Simulation summary

compound  symmetry  system  theory  remark  result
short-circuited W(110)/wurtzite AlN(0001)/W(110) capacitor  -  8 cation planes thick, bcc W strained to fit the film, abrupt single-domain model, polarized from bottom to top, with one N vacancy in the layer of cation plane 7 from the bottom, one per 42 Å², neutral cell  r²SCAN+rVV10  not checked against measurements  distance of the closest aluminum atom from the vacancy site in the optimised geometry 1.90 angstrom
tetragonal NbAl3 intermetallic  I4/mmm  substitutional La on the Al site, the lowest of the inequivalent sites, rich limits set by the pure elements or spontaneous vacancies, ignoring other compounds  RPBE on r²SCAN geometries  not checked against measurements  dissolution energy of La from bulk La (Nb-rich) 2.48 eV; dissolution energy of La from bulk La (Al-rich) 3.04 eV
bare W(110)  -  one impact of a neutral 50 eV Ar atom, incident at 55° from the normal, on a line that passes 1.28 Å from W at the top and 1.59 Å from W at the top, slab at 0 K, depths below the host's highest atom, negative above it  r²SCAN molecular dynamics  one trajectory, not a mean  projectile depth d(t = 26 fs) -2.01 angstrom; projectile depth d(t = 30.4 fs) -1.68 angstrom; projectile depth d(t = 33.3 fs) -1.53 angstrom; projectile depth d(t = 44.7 fs) -1.59 angstrom; projectile depth d(t = 62.7 fs) -2.29 angstrom; projectile depth d(t = 84.8 fs) -3.42 angstrom
CuAu-I ordered In0.5Ga0.5As  -  substitutional Ta on the Ga site, an ordered alloy, in its lowest form at each charge  HSE  not checked against measurements  lowest diagonal component of the elastic dipole tensor in its principal axes, for charge state +2 and a Fermi level at the valence band edge (positive if it swells the crystal) 0.6 eV; intermediate principal value of the elastic dipole tensor (positive = expansive) for charge state +2, Fermi level at the VBM 6.6 eV; largest principal value of the elastic dipole tensor in charge state +2 with the Fermi level at the VBM (positive for lattice expansion) 6.6 eV
amorphous gallium-zinc oxide (2:1 Ga:Zn)  -  O atom (bonded to 1 Ga and 2 Zn; 2.91 Å from the defect) at an O vacancy (charge 0; the missing O was bonded to 2 Ga and 1 Zn; nearest metals Ga at 1.6 Å, Zn at 1.8 Å, Ga at 2.3 Å, Ga at 2.5 Å and Zn at 3.4 Å)  r²SCAN  not checked against measurements; a learned potential made the glass; with the core hole its sign may differ  initial-state ΔBE(O 1s) vs. the O mean in the defect-free film -0.92 eV; change in the atom's initial-state O 1s binding energy on introducing the defect -0.04 eV
transition state of the gas-phase protolysis TiCp(OH)Cl2 + H2O → TiCp(OH)2Cl + HCl  -  singlet path  ωB97X-D3(BJ)  -  length of the forming H–Cl bond 1.75 angstrom; MBO(H···Cl) for the bond being formed 0.36
normal spinel MgAl2O4  -  Zn at an interstitial site  r²SCAN with HSE06 band edges  a lower state may be missing; such peaks were too low in GaN  Eem (radiative h⁺ capture, initial charge 0) 4.03 eV
hydroxylated m-HfO2(-111) slab carrying 2.3 terminal OH and 2.3 bridging OH groups per square nanometre  -  reaction O-H* + SiH(NMe2)3 → O-SiH(NMe2)2* + HNMe2 (first ligand exchange), 1.31 nm² cell  r²SCAN+rVV10  -  pre-reaction HOMO level of the slab relative to E_vac -7.02 eV; energy of the slab's lowest unoccupied state relative to the vacuum level before reaction -2.18 eV